Relaxed structures from a DFT study of an O vacancy near the interface of HfO2 on Ge(001)

They can include metastable forms and reference structures, such as a clean host or a free molecule. Learned potentials proposed many of the starting structures, and made any amorphous part.

A periodic cell (Ge176H8Hf74O171, charge -1, net moment 1 μB), relaxed in HSE06:
429
Lattice="11.3521 11.3521 0 -11.3521 11.3521 0 -0.0988 -0.4446 27.7928" pbc="T T T"
Ge 0.32 2.441 0.513
Ge -5.518 7.978 0.526
Ge 5.85 7.967 0.517
Ge -0.267 8.763 0.458
Ge 0.338 13.797 0.48
Ge -3.215 16.889 0.54
Ge -0.266 20.113 0.472
Ge 3.27 5.015 0.64
Ge -3.239 5.554 0.574
Ge -8.716 11.426 0.633
Ge 2.652 11.424 0.599
Ge -6.272 14.604 0.647
Ge 3.288 16.371 0.646
Ge -2.562 11.272 0.686
Ge 8.787 11.257 0.724
Ge 5.091 14.607 0.653
Ge -1.546 7.033 1.699
Ge -4.277 9.793 1.727
Ge 7.075 9.775 1.745
Ge -1.544 18.374 1.695
Ge 1.45 4.084 1.95
Ge 4.198 6.889 1.945
Ge -7.164 12.744 1.942
Ge 4.194 12.738 1.927
Ge 1.453 15.439 1.931
Ge 1.303 9.903 1.958
Ge -4.437 15.451 2.034
Ge 4.194 18.247 1.962
Ge 1.293 21.25 1.986
Ge -1.275 1.371 2.106
Ge -1.266 12.73 2.073
Ge 6.908 15.45 2.06
Ge -0.074 5.601 3.161
Ge -5.696 11.235 3.2
Ge 5.655 11.232 3.199
Ge -0.07 16.947 3.157
Ge -2.881 8.418 3.262
Ge 2.772 8.411 3.258
Ge -2.869 14.096 3.343
Ge -2.875 19.755 3.271
Ge 2.766 19.76 3.279
Ge 2.771 14.03 3.44
Ge 8.478 14.096 3.365
Ge 5.626 5.593 3.465
Ge 0.012 11.248 3.515
Ge -8.583 14.031 3.462
Ge 5.614 16.945 3.482
Ge 0.008 22.596 3.546
Ge -1.449 4.223 4.709
Ge 1.35 6.975 4.654
Ge -7.119 9.837 4.675
Ge 4.231 9.836 4.668
Ge -4.278 12.61 4.691
Ge 7.064 12.606 4.7
Ge -1.449 15.571 4.701
Ge 1.345 18.316 4.665
Ge -4.275 7.042 4.769
Ge 7.078 7.036 4.776
Ge -1.487 9.798 4.764
Ge -7.149 15.486 4.809
Ge 4.187 15.477 4.816
Ge -1.493 21.139 4.783
Ge -9.938 12.661 4.922
Ge 1.414 12.665 4.895
Ge 2.764 5.588 6.13
Ge -0.034 8.374 6.128
Ge -5.68 14.047 6.139
Ge 5.661 14.043 6.145
Ge 2.748 16.925 6.147
Ge -0.036 19.712 6.143
Ge -0.054 2.791 6.189
Ge -2.851 5.622 6.167
Ge -5.718 8.443 6.152
Ge 5.635 8.451 6.152
Ge -8.48 11.215 6.218
Ge -2.887 11.24 6.157
Ge 2.866 11.224 6.198
Ge 8.454 11.236 6.167
Ge -0.049 14.137 6.175
Ge -2.848 16.963 6.17
Ge -4.281 4.154 7.531
Ge 4.193 7.006 7.53
Ge 1.395 9.794 7.537
Ge -4.274 15.499 7.54
Ge 4.186 18.349 7.531
Ge 1.392 4.196 7.593
Ge -1.421 7 7.609
Ge -4.283 9.836 7.578
Ge 7.058 9.842 7.597
Ge -7.066 12.664 7.613
Ge -1.465 12.681 7.554
Ge 4.274 12.653 7.615
Ge 9.871 12.682 7.56
Ge 1.365 15.539 7.616
Ge -1.431 18.343 7.623
Ge 1.392 21.131 7.552
Ge -0.035 -0.123 8.928
Ge -5.728 5.574 8.929
Ge 5.618 5.567 8.924
Ge -0.025 11.231 8.934
Ge -2.86 2.785 8.979
Ge 2.837 2.766 8.979
Ge -0.008 5.59 9.033
Ge 2.787 8.399 8.979
Ge -2.83 8.457 9.004
Ge 8.514 8.456 9.01
Ge -5.667 11.224 9.017
Ge 5.669 11.234 9.045
Ge -2.843 14.118 8.981
Ge 2.832 14.111 8.984
Ge 2.78 19.72 8.994
Ge -0.045 16.923 9.071
Ge 1.384 1.304 10.297
Ge -4.29 7 10.31
Ge 7.053 6.991 10.305
Ge 1.391 12.654 10.32
Ge -1.391 4.139 10.424
Ge 4.232 4.202 10.43
Ge -7.139 9.795 10.357
Ge 4.22 9.776 10.395
Ge -4.218 12.664 10.366
Ge 7.1 12.706 10.385
Ge 4.223 15.559 10.429
Ge 1.391 7.025 10.452
Ge -1.383 9.856 10.466
Ge 9.947 9.868 10.462
Ge -1.454 15.491 10.484
Ge 1.355 18.363 10.48
Ge -2.82 5.664 11.719
Ge -5.723 8.362 11.745
Ge -8.588 11.22 11.693
Ge 2.797 11.25 11.731
Ge -5.655 14.051 11.735
Ge 0.027 2.654 11.805
Ge 5.647 8.33 11.78
Ge 8.597 11.415 11.832
Ge 0.032 14.007 11.823
Ge 5.676 14.113 11.789
Ge -2.925 16.996 11.793
Ge 2.784 5.628 11.882
Ge -2.755 11.353 11.853
Ge 2.759 16.934 11.893
Ge 0.036 8.45 11.955
Ge 0 19.809 11.961
Ge -4.296 9.902 13.03
Ge 7.059 9.951 12.975
Ge -7.236 12.712 13.033
Ge -4.086 4.098 13.096
Ge 4.157 12.714 13.119
Ge 1.408 4.093 13.221
Ge -4.226 15.427 13.161
Ge 4.319 6.907 13.343
Ge -7.159 7.01 13.268
Ge -1.418 6.979 13.313
Ge 1.514 9.911 13.341
Ge -9.968 10.019 13.325
Ge 1.32 15.495 13.293
Ge -1.496 18.36 13.297
Ge -1.274 1.296 13.428
Ge -1.308 12.667 13.422
Ge -5.426 5.67 14.31
Ge -5.847 11.226 14.323
Ge 8.122 8.362 14.418
Ge 5.553 11.211 14.379
Ge -2.25 3.277 14.533
Ge -0.48 5.037 14.451
Ge -3.106 8.38 14.494
Ge -2.305 14.638 14.507
Ge -6.038 16.323 14.512
Ge -0.588 16.439 14.48
Ge 3.274 8.739 14.62
Ge -8.221 8.826 14.574
Ge 2.808 2.63 14.676
O -4.485 7.201 14.692
O 6.725 7.303 14.661
Ge 2.636 13.892 14.653
Ge 0.316 11.425 14.926
Ge 0.507 0.357 14.998
O 4.458 10.037 15.215
O -6.955 10.053 15.168
O -7.029 14.942 15.151
H -5.053 11.927 15.439
H 6.353 11.947 15.469
O 1.513 12.699 15.524
H -0.046 5.32 15.881
H -0.144 16.657 15.917
O -5.414 5.238 16.029
O 8.134 8.847 16.146
O 3.611 14.166 16.057
O -5.343 16.598 16.124
O -2.74 3.086 16.217
O -8.754 8.454 16.181
O 2.749 8.45 16.241
O -3.274 8.829 16.201
O -2.673 14.417 16.214
O 3.112 16.919 16.233
O 3.267 5.652 16.263
O -0.223 22.186 16.349
O -0.313 10.687 16.368
O -2.755 5.987 16.732
Hf 6.734 7.154 16.713
O -2.779 17.35 16.671
Hf -4.637 7.16 16.847
O 0.164 19.157 16.88
O 0.281 7.729 16.971
O -6.309 8.076 17.113
O 5.125 8.058 17.294
O -9.017 10.741 17.307
Hf 1.979 18.154 17.342
Hf 2.104 6.795 17.402
Hf -7.056 9.883 17.428
O 2.263 10.672 17.422
O -6.868 12.108 17.405
Hf -3.787 4.241 17.51
Hf 4.33 4.496 17.511
Hf 4.224 9.835 17.508
O -3.017 11.868 17.531
O 4.443 12.017 17.464
O -5.438 14.407 17.453
O 5.859 14.399 17.482
Hf -3.706 15.605 17.472
Hf 4.114 15.729 17.457
O 6.261 10.423 17.711
O 8.403 11.875 17.696
Hf 2.549 12.657 17.698
O 2.632 3.227 17.799
O -5.086 10.412 17.816
Hf 0.619 20.952 17.769
Hf 0.559 9.556 17.927
O 0.354 17.002 17.941
O 0.562 5.512 17.963
Hf 8.235 9.85 17.973
Hf -4.93 12.538 18.031
Hf 6.381 12.52 18.03
Hf -1.249 6.669 18.115
Hf -3.031 9.849 18.12
Hf -8.707 12.552 18.096
O 2.326 14.674 18.064
Hf -1.383 18.272 18.078
O -5.381 5.657 18.364
O -1.351 8.693 18.44
O -5.288 16.956 18.426
O -1.306 20.398 18.403
O -3.745 7.841 18.546
O 7.811 7.777 18.477
O 0.588 1.615 18.626
O 0.534 12.589 18.595
Hf -1.538 12.869 18.645
Hf -1.58 1.676 18.779
O 3.243 5.718 18.779
O 2.109 8.279 18.827
O 3.013 17.018 18.775
O 2.026 19.613 18.79
O -0.913 3.665 18.919
O -3.324 14.046 18.939
O -0.871 14.848 18.902
O -2.936 5.323 19.029
O 8.006 14.107 18.974
O -2.791 16.631 18.991
Hf 1.067 3.873 19.087
Hf 0.961 15.542 19.2
O -1.499 10.963 19.326
O -7.24 9.9 19.482
O 4.162 9.901 19.564
O -10.226 10.4 19.663
O 0.981 10.236 19.834
O 10.153 11.32 19.765
O 2.926 12.496 19.788
Hf -4.474 6.541 19.93
O -5.507 12.289 19.913
O 5.818 12.276 19.904
O -6.964 15.045 19.93
O 4.335 15.091 19.892
Hf -4.356 17.883 19.91
O 7.682 10.226 19.959
O -8.334 12.46 19.995
O -1.001 18.163 20.02
O -0.989 6.452 20.11
O -3.726 10.158 20.057
Hf -2.243 15.293 20.458
Hf -2.156 4.186 20.559
O -5.376 8.211 20.592
O 6.087 8.194 20.581
Hf -8.87 9.153 20.628
Hf 1.034 12.174 20.614
Hf 0.698 0.738 20.734
O 1.483 5.148 20.681
Hf 2.527 9.106 20.682
Hf -5.637 10.285 20.703
O -1.399 13.161 20.741
Hf 3.52 5.396 20.762
Hf 5.776 10.277 20.758
O 1.191 14.217 20.813
O 1.356 16.788 20.832
Hf 3.458 16.804 20.754
O -1.37 2.107 20.866
O 1.199 2.729 20.864
Hf 4.476 13.44 20.925
Hf -6.79 13.435 21.04
Hf -2.084 10.38 21.191
O 3.397 7.326 21.319
Hf 9.164 10.403 21.279
O -3.37 16.836 21.319
O 3.371 18.73 21.277
O -3.423 5.623 21.393
O -5.949 5.825 21.461
O 5.485 5.8 21.458
O -0.821 15.881 21.753
Hf -0.437 18.12 21.882
O -0.787 4.591 21.969
Hf -0.48 6.777 21.998
O 0.867 8.376 22.007
O -1.954 8.538 21.954
O -7.236 9.617 22.024
O -9.439 10.915 22.037
O 2.034 10.862 21.998
O 0.868 19.757 21.977
O -1.908 19.915 22.001
O -3.254 3.263 22.141
O 4.201 9.558 22.064
O -3.249 14.459 22.106
O -0.455 11.218 22.168
O 10.804 11.214 22.283
O -5.951 11.721 22.331
O 5.404 11.725 22.335
Hf 5.159 7.739 22.372
Hf -6.255 7.789 22.396
Hf 1.088 3.983 22.488
O 3.12 4.446 22.542
O -3.09 11.579 22.467
O 8.208 11.717 22.46
O 3.214 13.135 22.468
Hf 1.025 15.366 22.517
O 3.055 15.773 22.469
O -8.078 13.172 22.575
O 5.367 14.535 22.566
O 6.831 9.384 22.704
O -5.941 14.552 22.658
Hf -4.528 15.961 22.736
Hf -4.609 4.646 22.751
O -4.643 9.323 22.777
Hf -1.779 13.199 22.804
Hf -1.83 1.983 22.873
O 0.221 2.198 23.342
Hf 0.633 9.886 23.336
Hf -7.792 11.287 23.341
Hf 3.603 11.277 23.337
O 0.242 13.535 23.314
O 0.88 5.912 23.391
O -4.652 6.815 23.406
O 6.771 6.804 23.388
O 0.801 17.219 23.442
Hf 0.601 21.211 23.374
O -1.82 6.518 23.531
O -1.794 17.83 23.459
Hf -3.048 8.207 23.751
Hf 8.365 8.19 23.758
Hf -4.655 11.157 23.918
Hf 6.721 11.184 23.935
Hf 3.812 14.623 23.948
Hf -7.528 14.641 24.039
O -6.814 7.559 24.341
O 4.612 7.554 24.325
O -8.943 9.816 24.267
O 2.438 9.815 24.254
O -0.997 9.093 24.372
O -1.9 14.752 24.442
O -0.996 20.414 24.448
O -1.937 3.414 24.515
O 1.802 3.74 24.598
O 1.806 15.08 24.59
O -4.096 4.73 24.701
O -6.428 10.51 24.696
O 4.966 10.496 24.696
O -1.925 12.286 24.668
O 9.393 12.299 24.702
O -4.059 16.058 24.69
O 4.74 16.159 24.829
O 3.011 12.78 24.884
O -4.493 12.935 24.943
O 4.753 4.806 24.97
O -3.353 9.919 24.956
O 8.004 9.92 24.955
O 0.355 11.221 25.032
O -8.38 12.784 24.952
O 6.843 12.956 24.979
O -11.02 11.224 25.058
Hf 1.032 13.139 25.147
Hf -2.069 16.742 25.112
Hf 1.006 1.795 25.17
Hf -2.127 5.406 25.163
Hf -5.372 6.347 25.314
Hf 6.026 6.335 25.318
Hf 1.434 5.757 25.372
Hf 1.436 17.101 25.397
O -3.315 7.08 25.55
O -3.248 18.4 25.542
Hf -7.763 8.874 25.612
Hf 3.628 8.862 25.588
Hf -1.532 10.575 25.605
Hf 9.808 10.585 25.636
O 2.182 7.528 25.773
Hf -2.913 13.662 25.805
O 2.137 18.891 25.788
Hf 8.422 13.649 25.873
O -0.377 5.716 26.056
O -0.364 17.041 26.097
O -0.312 13.723 26.637
O -0.344 2.364 26.674
O -6.185 7.842 26.695
O 5.206 7.847 26.683
O 2.456 4.896 26.909
H 0.316 7.931 26.95
O 2.527 16.256 26.89
O -2.794 4.145 26.986
O -2.754 11.87 27.039
H -5.892 13.745 27.039
H 5.476 13.772 27.039
O -2.769 15.476 26.957
H 0.328 19.291 26.967
O 8.575 11.858 27.079
O 3.328 9.984 27.224
O -8.046 9.985 27.254
O -1.451 9.704 27.595
O 9.897 9.704 27.621
O -9.883 12.213 27.634
O 1.497 12.225 27.595
O -4.688 17.421 27.631
O -4.715 6.07 27.651

A periodic cell (Ge176H8Hf74O171, charge -2), relaxed in HSE06:
429
Lattice="11.3521 11.3521 0 -11.3521 11.3521 0 -0.0988 -0.4446 27.7928" pbc="T T T"
Ge -0.268 8.77 0.447
Ge 0.336 2.42 0.485
Ge -3.195 5.525 0.529
Ge -5.48 7.952 0.508
Ge 5.845 7.97 0.51
Ge 0.35 13.802 0.483
Ge -3.226 16.884 0.543
Ge -0.263 20.103 0.472
Ge 3.279 5.001 0.642
Ge -8.701 11.398 0.619
Ge 2.656 11.419 0.604
Ge -2.563 11.276 0.681
Ge 8.792 11.262 0.689
Ge -6.266 14.592 0.653
Ge 5.105 14.595 0.656
Ge 3.302 16.355 0.66
Ge -1.534 7.024 1.683
Ge -4.268 9.783 1.723
Ge 7.079 9.78 1.729
Ge -1.546 18.367 1.693
Ge 1.451 4.07 1.937
Ge 4.195 6.889 1.939
Ge -7.162 12.728 1.937
Ge 4.199 12.733 1.933
Ge 1.463 15.434 1.946
Ge 4.217 18.242 1.95
Ge 1.297 9.902 1.96
Ge -4.441 15.448 2.044
Ge 6.935 15.448 2.039
Ge 1.302 21.239 1.982
Ge -1.269 1.368 2.084
Ge -1.267 12.734 2.068
Ge -0.068 5.593 3.155
Ge -5.69 11.225 3.199
Ge 5.661 11.227 3.199
Ge -0.069 16.944 3.159
Ge -2.871 8.409 3.257
Ge 2.768 8.407 3.259
Ge -2.868 14.094 3.347
Ge -2.877 19.757 3.263
Ge 2.78 19.751 3.272
Ge 8.488 14.09 3.356
Ge 5.618 5.595 3.467
Ge 0.004 11.248 3.516
Ge -8.584 14.02 3.456
Ge 2.778 14.024 3.451
Ge 5.635 16.939 3.471
Ge 0.01 22.593 3.531
Ge -1.445 4.22 4.707
Ge 1.35 6.968 4.658
Ge -7.118 9.835 4.676
Ge 4.23 9.833 4.666
Ge -4.28 12.607 4.695
Ge 7.069 12.606 4.697
Ge -1.451 15.571 4.704
Ge 1.35 18.315 4.662
Ge -4.269 7.042 4.77
Ge 7.072 7.04 4.773
Ge -1.489 9.793 4.772
Ge -7.157 15.482 4.81
Ge 4.199 15.481 4.814
Ge -1.492 21.141 4.775
Ge -9.942 12.659 4.919
Ge 1.408 12.661 4.898
Ge 2.758 5.582 6.141
Ge -0.034 8.367 6.138
Ge -5.685 14.046 6.143
Ge 5.668 14.045 6.147
Ge 2.755 16.93 6.147
Ge -0.034 19.716 6.137
Ge -0.053 2.791 6.193
Ge -2.846 5.621 6.168
Ge -5.716 8.444 6.155
Ge 5.631 8.451 6.156
Ge -8.483 11.215 6.218
Ge -2.895 11.237 6.168
Ge 2.86 11.219 6.196
Ge 8.458 11.239 6.166
Ge -0.05 14.139 6.177
Ge -2.853 16.966 6.167
Ge -4.277 4.16 7.536
Ge 4.189 7.006 7.537
Ge 1.396 9.79 7.548
Ge -4.279 15.504 7.54
Ge 4.184 18.361 7.54
Ge -1.482 1.333 7.567
Ge 1.386 4.191 7.612
Ge -1.421 6.994 7.624
Ge -4.298 9.841 7.598
Ge 7.056 9.847 7.597
Ge -7.076 12.667 7.621
Ge -1.469 12.685 7.558
Ge 4.265 12.655 7.606
Ge 1.364 15.547 7.613
Ge -1.438 18.352 7.616
Ge 1.387 21.136 7.554
Ge -0.038 -0.12 8.936
Ge -5.729 5.582 8.931
Ge 5.613 5.568 8.932
Ge -0.029 11.234 8.937
Ge -2.858 2.794 8.988
Ge 2.829 2.76 9.003
Ge 2.784 8.394 8.998
Ge -2.834 8.459 9.011
Ge 8.512 8.463 9.014
Ge -5.69 11.231 9.043
Ge 5.657 11.241 9.035
Ge -2.848 14.125 8.985
Ge 2.831 14.119 8.98
Ge 2.777 19.738 9.005
Ge -0.016 5.582 9.061
Ge -0.049 16.936 9.062
Ge 1.372 1.297 10.325
Ge -4.296 7.007 10.321
Ge 7.045 7.001 10.31
Ge 1.387 12.665 10.316
Ge 4.23 4.205 10.443
Ge -7.177 9.822 10.405
Ge 4.227 9.779 10.403
Ge -4.228 12.679 10.376
Ge 7.076 12.72 10.37
Ge 4.218 15.569 10.429
Ge -1.394 4.127 10.467
Ge 1.39 7.019 10.478
Ge -1.389 9.862 10.473
Ge 9.937 9.878 10.47
Ge -1.459 15.513 10.48
Ge 1.34 18.382 10.475
Ge -2.835 5.668 11.739
Ge -5.731 8.379 11.748
Ge 2.798 11.264 11.724
Ge 5.654 8.339 11.805
Ge -8.633 11.234 11.78
Ge 8.574 11.445 11.809
Ge -5.671 14.049 11.757
Ge 0.028 14.03 11.814
Ge 5.676 14.134 11.794
Ge -2.927 17.018 11.803
Ge 0.018 2.626 11.854
Ge 2.766 5.599 11.909
Ge -2.763 11.363 11.857
Ge 2.751 16.955 11.877
Ge 0.019 8.453 11.966
Ge 0.014 19.838 11.972
Ge -4.314 9.926 13.043
Ge 7.076 9.968 12.984
Ge -4.102 4.114 13.133
Ge 4.156 12.729 13.116
Ge -7.287 12.778 13.083
Ge -4.226 15.443 13.162
Ge 1.458 4.016 13.27
Ge 4.302 6.915 13.346
Ge -7.187 7.042 13.259
Ge -1.432 6.977 13.335
Ge 1.506 9.931 13.326
Ge 1.319 15.517 13.283
Ge -1.493 18.392 13.296
Ge -10.091 10.086 13.435
Ge -1.318 12.701 13.412
Ge -1.29 1.215 13.454
Ge -5.47 5.695 14.317
Ge -5.873 11.262 14.326
Ge -0.46 5.016 14.419
Ge 5.547 11.217 14.372
Ge -2.232 3.253 14.512
Ge -3.138 8.389 14.501
Ge 8.178 8.432 14.471
Ge -2.308 14.669 14.52
Ge -6.006 16.369 14.53
Ge -0.586 16.467 14.473
Ge 3.251 8.752 14.615
Ge -8.255 8.87 14.566
Ge 2.647 13.927 14.645
O -4.546 7.239 14.705
O 6.766 7.381 14.679
Ge 0.323 11.476 14.893
Ge -8.515 13.974 14.889
O 4.446 10.043 15.205
O -6.959 10.069 15.178
O -7.01 15.036 15.218
Ge 0.331 0.338 15.312
H -5.055 11.936 15.451
H 6.34 11.939 15.477
O 1.521 12.74 15.512
H -0.095 5.307 15.868
H -0.126 16.693 15.903
O -5.472 5.272 16.043
O 3.621 14.228 16.044
O -5.32 16.651 16.149
O -2.665 3.104 16.229
O -8.641 8.462 16.21
O 2.686 8.489 16.228
O -3.313 8.851 16.209
O 8.19 8.888 16.21
O -2.692 14.442 16.229
O 3.241 5.719 16.31
O -0.317 10.745 16.329
O 3.081 16.97 16.266
O 10.809 10.798 16.612
O -2.826 6.001 16.683
Hf 6.736 7.231 16.719
O -2.782 17.361 16.677
Hf -4.658 7.175 16.858
O 0.223 7.796 16.909
O 0.147 19.249 16.978
O 5.069 8.063 17.249
O -6.311 8.072 17.263
Hf 2.008 6.842 17.389
Hf -7.155 9.858 17.428
O -9.165 10.698 17.401
O 2.259 10.709 17.407
O 4.425 12.023 17.411
O -6.947 12.064 17.393
Hf 4.099 15.772 17.449
Hf 1.965 18.239 17.372
Hf -3.759 4.246 17.481
Hf 4.271 4.517 17.515
Hf 4.22 9.85 17.491
O -3.077 11.915 17.528
O -5.509 14.407 17.456
O 5.881 14.426 17.487
Hf -3.78 15.611 17.456
O 8.275 11.939 17.552
Hf 2.527 12.687 17.708
O 2.549 3.254 17.834
O -5.143 10.408 17.84
O 6.261 10.393 17.809
O 0.419 5.607 17.94
Hf 0.557 9.609 17.867
O 0.373 17.017 17.888
Hf -5.011 12.525 18.002
Hf 6.332 12.515 17.996
Hf -8.793 12.569 18.049
Hf 0.428 21.002 18.026
Hf -1.363 6.815 18.077
Hf -3.068 9.919 18.115
Hf 8.32 9.923 18.066
O 2.319 14.705 18.06
Hf -1.415 18.153 18.124
O -5.335 5.661 18.389
O -1.357 8.854 18.372
O -3.621 7.797 18.538
O 7.716 7.793 18.487
O -5.46 16.963 18.471
Hf -1.544 1.595 18.618
O 0.498 12.634 18.573
O 0.574 1.397 18.693
Hf -1.593 12.96 18.655
O -1.378 20.124 18.707
O 2.971 5.59 18.822
O 2.074 8.289 18.807
O 2.984 17.044 18.807
O -0.81 3.57 18.931
O -0.873 14.937 18.904
O 1.964 19.643 18.876
O -2.845 5.293 18.989
O -3.335 14.109 18.951
O 8.087 14.1 18.984
O -2.939 16.66 18.964
Hf 1.112 4.111 19.109
Hf 0.979 15.603 19.208
O 9.864 11.074 19.328
O -1.573 11.077 19.366
O -7.295 9.904 19.496
O 4.101 9.927 19.542
O 0.944 10.263 19.8
O 2.895 12.511 19.773
Hf -4.413 6.528 19.929
O -10.369 10.369 19.895
O -5.557 12.296 19.893
O 5.79 12.299 19.889
O 4.329 15.101 19.887
Hf -4.46 17.9 19.895
O -1.007 6.684 20.036
O 7.624 10.177 20.022
O -8.396 12.45 19.982
O -7.021 15.066 19.959
O -3.754 10.151 20.05
O -1.036 17.689 20.085
Hf -2.187 4.019 20.465
Hf -2.191 15.456 20.465
O -5.358 8.19 20.559
O 5.996 8.205 20.566
Hf 0.947 12.193 20.59
Hf -8.873 9.141 20.685
Hf 2.49 9.136 20.666
Hf -5.668 10.277 20.668
Hf 5.727 10.283 20.711
O -1.346 13.24 20.747
Hf 0.883 0.881 20.818
O -1.269 1.849 20.773
O 1.297 2.893 20.801
O 1.364 5.381 20.812
Hf 3.47 5.429 20.808
O 1.218 14.234 20.803
Hf 3.483 16.807 20.78
Hf 4.443 13.443 20.905
O 1.368 16.786 20.89
Hf -6.814 13.445 21.033
Hf 9.269 10.307 21.14
Hf -2.128 10.423 21.202
O -3.398 5.488 21.331
O 3.386 7.362 21.287
O -3.42 16.913 21.323
O 3.392 18.723 21.319
O -5.91 5.807 21.458
O 5.424 5.81 21.487
O -0.817 4.533 21.85
Hf -0.416 6.752 21.892
O -0.82 15.784 21.926
Hf -0.41 18.035 21.932
O -1.937 19.834 21.926
O 0.881 8.382 22.006
O -1.935 8.584 21.951
O -7.195 9.598 22.035
O 2.004 10.891 21.98
O 0.858 19.705 21.998
O -3.226 3.113 22.084
O 4.16 9.578 22.052
O -9.381 10.906 22.098
O -3.249 14.527 22.065
O 10.846 11.148 22.19
O -0.472 11.236 22.151
O -5.951 11.716 22.322
O 5.406 11.712 22.317
Hf -6.199 7.773 22.39
Hf 5.14 7.765 22.389
O 8.273 11.555 22.42
O -3.107 11.658 22.448
Hf 1.037 4.013 22.509
O 3.077 4.454 22.548
O 3.219 13.145 22.484
Hf 1.072 15.324 22.541
O 3.103 15.781 22.5
O -8.101 13.156 22.559
O 5.388 14.51 22.554
Hf -4.559 4.574 22.717
O -5.97 14.552 22.651
Hf -4.549 15.972 22.724
Hf -1.802 1.83 22.786
O -4.601 9.312 22.761
O 6.752 9.299 22.751
Hf -1.767 13.288 22.789
O 0.289 2.095 23.194
Hf 0.614 9.898 23.317
Hf 3.594 11.273 23.32
O 0.264 13.521 23.345
O 0.829 5.875 23.441
O -1.78 6.506 23.445
O -4.591 6.779 23.373
O 6.741 6.781 23.399
Hf -7.758 11.27 23.371
Hf 0.628 21.185 23.368
O 0.822 17.194 23.469
O -1.791 17.81 23.474
Hf -2.995 8.2 23.722
Hf 8.351 8.168 23.725
Hf 6.718 11.135 23.886
Hf -4.629 11.153 23.896
Hf -7.552 14.634 24.027
Hf 3.853 14.608 23.963
O 2.42 9.817 24.245
O -6.757 7.523 24.333
O 4.569 7.529 24.33
O -8.905 9.761 24.264
O -1.829 3.375 24.441
O -0.99 9.097 24.381
O -1 20.39 24.395
O -1.923 14.754 24.451
O 1.752 3.703 24.59
O -1.953 12.299 24.648
O 1.847 15.067 24.607
O -4.017 4.674 24.654
O -6.392 10.486 24.702
O 4.957 10.486 24.682
O 9.48 12.268 24.662
O -4.083 16.042 24.69
O -3.341 9.912 24.941
O 8.014 9.899 24.933
O -8.393 12.766 24.942
O 3.043 12.768 24.898
O -4.533 12.929 24.938
O 6.924 12.922 24.896
O 4.814 16.115 24.861
O 4.722 4.789 24.966
O -10.991 11.167 25.042
O 0.349 11.228 25.029
Hf 0.986 1.758 25.108
Hf -2.056 5.386 25.074
Hf -2.087 16.732 25.13
Hf 1.066 13.127 25.17
Hf -5.304 6.317 25.29
Hf 6.004 6.322 25.315
Hf 1.435 5.746 25.397
Hf 1.438 17.072 25.422
O -3.251 7.035 25.514
O -3.266 18.395 25.529
Hf -7.723 8.832 25.608
Hf 3.61 8.863 25.582
Hf 9.814 10.543 25.61
Hf -1.537 10.595 25.596
O 2.168 7.522 25.791
Hf 8.489 13.648 25.798
Hf -2.953 13.654 25.791
O 2.182 18.846 25.803
O -0.372 5.706 26.085
O -0.374 17.033 26.104
O -0.328 2.326 26.639
O -0.284 13.735 26.64
O -6.129 7.819 26.673
O 5.197 7.845 26.675
O -2.757 4.113 26.944
O 2.473 4.862 26.901
H 0.323 7.948 26.941
O 2.52 16.213 26.908
O 8.601 11.847 27.031
O -2.764 11.876 27.033
H -5.884 13.743 27.042
H 5.474 13.756 27.038
O -2.786 15.467 26.96
H 0.333 19.277 26.969
O -8.023 9.954 27.245
O 3.325 9.979 27.225
O -4.673 6.048 27.622
O -1.452 9.714 27.587
O 9.902 9.688 27.604
O -9.876 12.179 27.623
O 1.506 12.222 27.596
O -4.697 17.416 27.629
